First-principles data

Within HSE06 on r²SCAN+rVV10 geometries, a free-standing (100) film of 2 cation layers cut from polar orthorhombic (Pca21) HfO2 (polar axis c, with 2 H2O taken up on each face per 25 Å² cell) (remark: the same calculation in r2SCAN+rVV10 missed its lab check; rough, as the bare film leaves this phase) is found to have an energy change from the bare film (per H2O taken up, negative if favorable) of -1.007 eV.